DFT results

Task: estimate the r2SCAN+U result for monoclinic TiSrF<sub>5</sub> (C2/c, no. 15).
Answer: density of states effective mass for electrons 20 m_e, N<sub>c</sub> at room temperature 2.3e+21 per cm³, energy separation to the next conduction band of the same spin 0.09 eV, hole DOS mass m<sub>dh</sub> 28 m_e and effective density of states at the valence band edge at room temperature 3.7e+21 per cm³

Q: What does r2SCAN+rVV10 give for monoclinic C<sub>2</sub>H<sub>12</sub>BI<sub>3</sub>N<sub>2</sub> (P2<sub>1</sub>/m, no. 11)?
A: The elastic modulus c<sub>44</sub> is 1.4 GPa, the elastic modulus c<sub>55</sub> is 10.6 GPa, the elastic modulus c<sub>66</sub> is 3.3 GPa, the elastic modulus c<sub>15</sub> is -1.6 GPa, the elastic modulus c<sub>25</sub> is 1.8 GPa and the elastic modulus c<sub>35</sub> is -9.1 GPa.

Q: What does r2SCAN shifted to the HSE06 gap give for Rb2PdPoO6 (P-3m1)?
A: The static refractive index n(0) is 2.05, the high-frequency dielectric constant is 4.22, the n(589 nm) is 2.16, the birefringence in the long-wavelength limit is 0.444, the birefringence value (Δn) at λ = 589 nm is 0.527 and the Abbe's number is 13.

Task: estimate the r²SCAN result for tetragonal Rh<sub>9</sub>FeW<sub>2</sub> (P4/mmm, no. 123).
Answer: bare plasma frequency ω<sub>pl</sub> 4.01 eV, Fermi velocity v<sub>F</sub> (rms) 3.91 ×10⁵ m/s, ρ·λ 13.3 ×10⁻¹⁶ Ω m², smallest principal plasma frequency 3.75 eV, maximum plasma frequency 4.14 eV and resistivity × MFP along the best axis 12.2 ×10⁻¹⁶ Ω m²

Task: estimate the r²SCAN result for Y3CuZn3 (C2/m).
Answer: modulus of rigidity (G) 27.9 GPa, tensile modulus 73.8 GPa, transverse contraction ratio 0.32, density ρ 5.83 g/cc, bulk modulus under hydrostatic loading 69.4 GPa and universal anisotropy index (5G_V/G<sub>R</sub> + K<sub>V</sub>/K<sub>R</sub> − 6) 0.49

Q: What does r²SCAN give for TaFe2Pt9 (P4/mmm)?
A: The cell volume per atom is 15.0 Å³/atom.

Q: What does r²SCAN give for rhombohedral Al<sub>2</sub>Au<sub>4</sub>MgSr (R-3m, no. 166)?
A: The calculated energy gap including spin-orbit interaction is 0.00 eV.

Task: estimate the r²SCAN result for tetragonal Cu<sub>3</sub>PdCa<sub>2</sub>P<sub>4</sub> (P-4m2, no. 115).
Answer: ε<sub>1</sub> at 633 nm -1.4 and imaginary part of the relative permittivity at 633 nm 5.8

Q: What does r²SCAN give for orthorhombic AgPtLa (Pmma, no. 51)?
A: The reflectivity for light of wavelength 450 nm is 47 %, the reflectivity for light of wavelength 550 nm is 45 %, the reflectivity for light of wavelength 633 nm is 44 % and the reflectivity for light of wavelength 650 nm is 45 %.

Task: estimate the r2SCAN + spin-orbit coupling result for orthorhombic SnBa<sub>3</sub>S<sub>4</sub> (Pmm2, no. 25).
Answer: valence-band spin-splitting energy 6 meV, coefficient α of the SOC-induced valence-band spin splitting 0.07 eV Å, conduction band spin-splitting energy 98 meV and conduction-band spin-splitting constant α 0.89 eV Å

Task: estimate the HSE06 result for H5BNCl (Cmc21).
Answer: calculated electronic band gap 7.20 eV

Q: What does r²SCAN give for orthorhombic AlCu<sub>4</sub>La (Cmmm, no. 65)?
A: The NN Cu–Al separation is 2.55 angstrom, the shortest Cu–Cu distance is 2.57 angstrom and the NN La–Cu separation is 2.96 angstrom.